Simulation summary

- Pd3Cu5 (Cmmm), neutral Pd vacancy (next to 8 Cu and 4 Pd), 32-atom cell, Cu-rich: DFT (PBEsol) formation energy 1.28 eV
- AgCu4AuSn2 (Amm2), Mg substituting for Ag, 1 in 4: HSE06 hybrid DFT (remark: doubtful: it includes the strain energy of another functional's geometry) ΔE_sub -0.34 eV
- monoclinic rhodium iridium telluride (RhIr2Te6) (C2/m, #12), Bi incorporated on the Te sublattice (Bi_Te) (next to 3 Ir), 8.33% Bi doping: HISS density of states within about 0.4 eV of the Fermi energy 0.195 states/eV per atom
- (110) L21 GaCo2Fe surface, 8.0 Å thick: DFT (PBEsol) (remark: doubtful) spin polarization near EF -25.87 %
- (100) tetragonal TaFr2OCl5 surface (I4mm, #107), 7.1 Å thick: r2SCAN meta-GGA electron affinity χ 3.67 eV
- monoclinic CoPt2Ni3 intermetallic (Cm, #8): EAM (force field) atomic volume 11.9 Å3/atom
- (100) tetragonal ordered CdSe0.5Te0.5 surface (P4/nmm, #129), 6.2 Å thick: sX-LDA (remark: doubtful: the step to a band edge, which was taken from another method's bands, may not hold here) calculated band gap 0.00 eV
- VMnNi14 (P4/mmm): r2SCAN meta-GGA (remark: doubtful) density of states within about 0.4 eV of the Fermi energy 1.012 states/eV per atom, spin polarization near EF -58.69 %, max. atomic spin moment ms 3.659 μB
- trigonal Au7Cu2 intermetallic (P-31m, #162), Pd incorporated on the Au sublattice (Pd_Au) (next to 6 Au and 6 Cu), sublattice concentration 1/21: PET-OMat-S (machine-learned potential) ΔE_sub -0.31 eV
- rhombohedral zirconium titanium vanadium carbide (Zr2TiVC4) (R3m, #160), (11-20) facet, 7.9 Å thick: DFT (PBEsol) γ_surf 3.18 J m⁻²
- Zr2RhPt3Si4 (P-4m2), W substituting for Zr, 1 in 8: mBEEF density of states within about 0.4 eV of the Fermi energy 0.308 states/eV per atom
- tetragonal Pt2PdAl intermetallic (P4/mbm, #127), Hg incorporated on the Al sublattice (Hg_Al), sublattice concentration 1/8: r2SCAN meta-GGA density of states within about 0.4 eV of the Fermi energy 0.540 states/eV per atom
- tetragonal CoNi3Cu2Al6 intermetallic (P4mm, #99), Au incorporated on the Ni sublattice (Au_Ni) (site 2 of 3), 8.33% Au doping: r2SCAN+rVV10 density of states within about 0.4 eV of the Fermi energy 0.291 states/eV per atom, spin polarization near EF 2.05 %, total magnetization of the cell 2.99 μB, max. atomic spin moment ms 0.794 μB
- ZrCo5 (F-43m): DFT (PBEsol) density of states within about 0.4 eV of the Fermi energy 1.375 states/eV per atom, spin polarization near EF -68.06 %, max. atomic spin moment ms 1.655 μB
- orthorhombic iridium boride (IrB) (Cmcm, #63), Co incorporated on the Ir sublattice (Co_Ir), sublattice concentration 1/16: PET-OMat-S (machine-learned potential) ΔE_sub 0.55 eV
- hexagonal Ca3Sn intermetallic (P63/m, #176), (10-10) facet, 12.4 Å thick: r2SCAN meta-GGA density of states within about 0.2 eV of the Fermi energy 0.393 states/eV per atom
- (100) tetragonal Al2InNP2 surface (I-4m2, #119), 9.4 Å thick: r2SCAN meta-GGA ionization energy 4.95 eV
- CoNi2InSb (P-6m2), Hg substituting for In, 1 in 6: HSE06 hybrid DFT (remark: doubtful) total magnetization of the cell 14.36 μB
- triclinic Sn2Pb5Se6Te (P1, #1), neutral Pb monovacancy (V_Pb) (site 1 of 5), relative to the pure elements, supercell of 28 atoms: DFT (PBEsol) formation energy 1.54 eV
- orthorhombic Ga3NAs2 (Pmm2, #25), neutral antisite As on the Ga sublattice (As_Ga) (site 1 of 4), 24 atoms per supercell: r2SCAN meta-GGA calculated energy gap between occupied and unoccupied states 0.000 eV
- Cd6S2Se3Te (P31m), (10-10) surface, 12.9 Å film: HSE06 hybrid DFT average nearest-neighbour interatomic distance 2.567 Å, film thickness (nucleus to nucleus) 11.35 Å, minimum nearest-neighbour distance 2.451 Å
- rhombohedral Ti4Co3 intermetallic (R-3, #148): BEEF-vdW density of states within about 0.4 eV of the Fermi energy 1.187 states/eV per atom, spin polarization near EF 16.72 %, max. atomic spin moment ms 0.781 μB
- tetragonal Pt4AgZn5 intermetallic (P4/mmm, #123): r2SCAN meta-GGA density of states within about 0.2 eV of the Fermi energy 0.224 states/eV per atom
- tetragonal VRh6Ga intermetallic (P4/mmm, #123), Ir incorporated on the Rh sublattice (Ir_Rh) (next to 8 Rh and 4 V), sublattice concentration 1/24: AM05 density of states within about 0.4 eV of the Fermi energy 0.925 states/eV per atom
- tetragonal zinc aluminum selenide (ZnAl2Se4) (P-42m, #111), neutral Al monovacancy (V_Al), relative to the pure elements, supercell of 56 atoms: MACE-MPA-0 (machine-learned potential) formation energy 3.88 eV
- rhombohedral SnGe2Si9 (R3, #146), C incorporated on the Ge sublattice (C_Ge) (site 2 of 2), sublattice concentration 1/8: r2SCAN meta-GGA calculated widest DOS gap near the Fermi level EF 0.640 eV, calculated energy gap between occupied and unoccupied states 0.640 eV
- orthorhombic EuMgAl3 intermetallic (F222, #22): DFT (PBEsol) density of states within about 0.4 eV of the Fermi energy 1.424 states/eV per atom, spin polarization near EF 79.53 %, arithmetic mean of the Voigt and Reuss shear moduli 38.96 GPa, aggregate Young's modulus Y (VRH) 94.71 GPa, max. atomic spin moment ms 6.818 μB, Poisson's ratio (Voigt–Reuss–Hill average) 0.215
- (110) rock-salt NpTe surface, 8.6 Å thick: HSE06 hybrid DFT magnetic moment per atom 2.27 μ_B/atom
- tetragonal Hf2NbPd9 intermetallic (P4/mmm, #123), neutral antisite Nb on the Pd sublattice (Nb_Pd) (site 2 of 4), relative to the pure elements, supercell of 24 atoms: r2SCAN meta-GGA formation energy 1.94 eV
- cubic MoAl intermetallic (Fd-3m, #227): PBEsol+DMFT largest screened d-shell local moment in the paramagnetic phase 0.035 μB, max. d-shell μ_inst 1.726 μB
- monoclinic ordered SnS1.75Te0.25 (Pm, #6), neutral Sn monovacancy (V_Sn) (site 4 of 4), relative to the pure elements, supercell of 24 atoms: r2SCAN+D3(BJ) formation energy 3.62 eV
- rhombohedral CoPt3Cu3 intermetallic (R3m, #160): MACE-MPA-0 (machine-learned potential) (remark: without LO-TO splitting) highest optical phonon frequency at Γ 233 cm⁻¹